When bulk LuVO4 (I41/amd) is measured, the band gap is 3.8 eV (single crystal). At the HISS level, the (0 0 1) surface plane of lutetium vanadate (P2/c) (t<sub>film</sub> = 7.6 Å) shows a calculated E<sub>g</sub>^dir of 4.702 eV.
At the HSE12s level, the (10-10) surface plane of ScAg<sub>2</sub>InO<sub>4</sub> (P-3m1) (t<sub>film</sub> = 14.0 Å) shows a calculated E<sub>g</sub>^dir of 2.759 eV.